Calculated properties

At the DFT (PBEsol) level, Ba2Y2Ag2S4TeSe [Amm2] (remark: doubtful: the cell and its end members may not have kept one structure) shows a ΔH_mix relative to BaYAgS2Se (Cmcm) and BaYAgS2Te (Cmcm) of 6.779 meV/atom.